Computed values

At the r²SCAN+U+rVV10 level, H2LiO8P2V in P21212 (element: Li) shows an avg. E_bind per Li atom of 4.05 eV, an average potential vs. Li metal for complete Li removal of 4.05 V, a volume expansion on Li insertion, relative to the empty host of 1.2 % and a ΔE vs. competing phases (all Li extracted) of 21 meV per atom.